a-Al2O3 with an OH site density of 7.2 sites/nm², reaction C3H4F3S* + H* → CF3C2H4SH at a full inhibitor layer of CF3C2H4SH (bound by CF3C2H4SH + OH* → C3H4SF3* + H2O; 2.7 per nm²), 1.11 nm² cell by transition-state theory on rev-vdW-DF2//r2SCAN+rVV10 (remark: r2SCAN+rVV10 missed its lab check on layers' densities and losses; one patch of a glass that a learned potential made; the loss may only thin the layer; the slab has a lower form) => log10(r_net / s⁻¹) per site at 150 °C, competing reactions neglected 6.9, log10(r_net / s⁻¹) per site at 250 °C, competing reactions neglected 9.1, log10(r_net / s⁻¹) per site at 350 °C, competing reactions neglected 10.6, log10(r_net / s⁻¹) per site at 450 °C, competing reactions neglected 11.6
Mg at the coincidence interface of Cu(111) with Ta-terminated WC-type TaN(0001), substituting for Cu 1.1 Å from the interface plane, one solute atom per 0.66 nm², matched at 4:3 surface cells, rotated by 30°, TaN strained by -0.6% and -0.6% by DFT (r2SCAN) (remark: not checked against measurements; an idealized interface, with no sites tried inside the TaN) => E_seg relative to a substitutional site in bulk Cu (negative if bound) 0.20 eV
abstraction reaction SiCl4 + SiH3 → SiCl3 + SiH3Cl in the gas phase by ωB97X-D3(BJ) => d(Si-Cl) for the reacting bond of reactant 1 2.02 Å, Mayer bond order of the reacting Si-Cl bond in the first reactant 1.25, q(Si) (Hirshfeld, reactant 1) 0.34 e
CH3 adsorbed on Si(100)-(2×1), with one H on each dimer atom, coverage 0.85 per nm², intact by r2SCAN+rVV10 (remark: at best metastable, as a reacted form is lower in r2SCAN+rVV10; a bond of the surface opens) => surface preparation energy (distortion to the adsorption geometry) 2.67 eV, adsorbate deformation energy 0.36 eV, interaction energy between the distorted adsorbate and distorted surface -4.06 eV, ΔE_c,nl on adsorption (nonlocal dispersion term) -0.12 eV, ΔZPE_ads 0.17 eV, highest-frequency harmonic mode of the adsorbate 3102 1/cm